First-principles data

formula, symmetry, case, functional, remark, result
NbMo5Ir2, P-4m2, "Ti substituting for Mo (site 1 of 2), 1 in 20", DFT-r2SCAN, -, DOS within ~0.4 eV of EF 0.954 states/eV per atom
Mo3NbHf2, R-3m, "neutral V_Nb, 24 atoms per supercell", DFT-r2SCAN, -, DOS within ~0.4 eV of EF 0.815 states/eV per atom
Y8CTe4Se3, R-3m, -, r²SCAN+SOC, -, DOS within ~0.4 eV of EF 0.342 states/eV per atom
EuMg2Si2, Fmmm, -, BEEF-vdW, -, DOS within ~0.4 eV of EF 0.927 states/eV per atom; spin polarization around the Fermi energy 66.55 %; largest local spin magnetic moment μ_spin 6.601 μB
TaTi2SnS8, P2/m, -, BEEF-vdW, -, DOS within ~0.4 eV of EF 0.367 states/eV per atom
Pt3V2, I4/mmm, "neutral Pt_V, 25 atoms per supercell", HSE12s, -, DOS within ~0.4 eV of EF 0.592 states/eV per atom
Pt8Hf, I4/mmm, "neutral V_Pt (next to 1 Hf and 11 Pt), 27 atoms per supercell", DFT-HSE06, -, DOS within ~0.4 eV of EF 0.622 states/eV per atom
InCuNi2, I-4m2, "neutral V_In, 32 atoms per supercell", DFT-r2SCAN, "doubtful: the average over energy may be far from the value at the Fermi level itself, and can even change the other way", DOS within ~0.4 eV of EF 0.897 states/eV per atom
NbAsTe, C2/m, "W_Nb, site fraction 1/10", SCAN+rVV10, -, DOS within ~0.4 eV of EF 0.598 states/eV per atom
A15 AuV3, -, "Ge_Au, site fraction 1/8", DFT-HSE06, -, DOS within ~0.4 eV of EF 0.698 states/eV per atom
In3Se4, R-3m, "Ni substituting for In (3-fold site), 1 in 12", rVV10, -, DOS within ~0.4 eV of EF 0.223 states/eV per atom; spin polarization around the Fermi energy 5.21 %; largest local spin magnetic moment μ_spin 0.927 μB
Pt9Pd3Sc2Mg2, I4/mmm, -, DFT-PBEsol, -, DOS within ~0.4 eV of EF 0.773 states/eV per atom; mixing enthalpy with respect to P4/mmm MgScPd6 and P4/mmm MgScPt6 -2.305 meV/atom
4H(a)-tantalum diselenide, -, -, HSE06+D3(BJ), -, DOS within ~0.4 eV of EF 0.547 states/eV per atom
Ta4Nb5, P-3m1, "Pb substituting for Ta (next to 8 Nb), 1 in 16", DFT-PBEsol, -, DOS within ~0.4 eV of EF 1.238 states/eV per atom
Pd25Ge9, P-3, "Sn_Ge (8-fold site), site fraction 1/9", DFT-r2SCAN, -, DOS within ~0.4 eV of EF 0.409 states/eV per atom
Ti3Nb3Ge4, C2, "Sn substituting for Ge (site 2 of 3), 1 in 12", DFT-r2SCAN, -, DOS within ~0.4 eV of EF 0.420 states/eV per atom
Zr2S, P63/mmc, "neutral V_Zr, 24 atoms per supercell", DFT-r2SCAN, -, DOS within ~0.4 eV of EF 0.587 states/eV per atom
Cu2YMg, Fm-3m, "Sc_Y, site fraction 1/8", DFT-PBEsol, -, DOS within ~0.4 eV of EF 0.646 states/eV per atom
ZnZr2ScN, P4/mmm, "neutral O_i, 30 atoms per supercell", DFT-HSE06, -, DOS within ~0.4 eV of EF 0.406 states/eV per atom
Pt2Co7Mn3, Pm, "Ni_Co (site 2 of 4), site fraction 1/14", DFT-r2SCAN, -, DOS within ~0.4 eV of EF 0.866 states/eV per atom; spin polarization around the Fermi energy -38.79 %; total spin moment per cell 44.62 μB; largest local spin magnetic moment μ_spin 3.441 μB
Bi3La8Te4Se, R-3m, "Mo_Bi, site fraction 1/6", DFT-r2SCAN, -, DOS within ~0.4 eV of EF 0.494 states/eV per atom
NiLaN, P42/mmc, "Pd_Ni, 25% Pd doping", DFT-r2SCAN, -, DOS within ~0.4 eV of EF 0.436 states/eV per atom
AlCoSi, F-43m, "Ga_Co, site fraction 1/8", SOGGA, -, DOS within ~0.4 eV of EF 0.535 states/eV per atom
CoTeS2, R-3m, "P_S, 7.14% P doping", DFT-PBEsol, "doubtful: the cells may differ in a second way, such as a distortion that only some of them made, so their differences needn't come from the stated change", DOS within ~0.4 eV of EF 0.413 states/eV per atom
MoTa5N6, P31m, -, DFT-HSE06, -, DOS within ~0.4 eV of EF 0.213 states/eV per atom
spinel FeLu2S4, -, -, DFT-r2SCAN, -, DOS within ~0.4 eV of EF 0.143 states/eV per atom; spin polarization around the Fermi energy -99.57 %; largest local spin magnetic moment μ_spin 3.485 μB
V2WSi2, P4/mbm, -, HISS, -, DOS within ~0.4 eV of EF 0.396 states/eV per atom
Ti4C3O, Cmmm, "neutral V_C (site 1 of 2), 32 atoms per supercell", r²SCAN+D3(BJ), -, DOS within ~0.4 eV of EF 0.337 states/eV per atom
Sc4NS, C2/m, "Br_S, site fraction 1/6", DFT-r2SCAN, -, DOS within ~0.4 eV of EF 0.646 states/eV per atom
PtMg11Sr, C2/m, "La_Sr, site fraction 1/4", DFT-HSE06, -, DOS within ~0.4 eV of EF 0.428 states/eV per atom
Au8Ni4Ba, I4/mmm, -, DFT-r2SCAN, -, DOS within ~0.4 eV of EF 0.769 states/eV per atom
AuSc3O, I4/mcm, "neutral V_Au, 30 atoms per supercell", DFT-HSE06, -, DOS within ~0.4 eV of EF 0.297 states/eV per atom